GeSiN2O (P21), (001) surface, 9.7 Å film | HSE06@PBE | ionization energy: 7.42 eV
BiNaS₂ (#166), (11-20) facet, 6.1 Å slab | DFT-PBE | ionization energy: 4.55 eV
Ga₂SeTe, neutral Se-on-Te antisite defect (SeTe) in a sheet, calculated in a cell of 36 atoms | DFT (LDA) (remark: doubtful) | ionization energy: 5.80 eV
MgZn2O3 (Imm2), (010) surface, 9.8 Å film | DFT-r2SCAN | ionization energy: 6.27 eV
perovskite LaO₃Sc, (1 0 0) facet, 5.8 Å slab | r2SCAN+D3(BJ) | ionization energy: 5.55 eV
Sr3AlN3 (P63/m), (0001) surface, 13.3 Å film | DFT-PBEsol | ionization energy: 3.44 eV
S₄SeZn₅ (#160), (11-20) facet, 5.8 Å slab | DFT-PBE | ionization energy: 5.96 eV
GeTe, (11-20)-oriented slab, about 13 Å thick, with lead in place of the outermost germanium | RPBE | ionization energy: 4.04 eV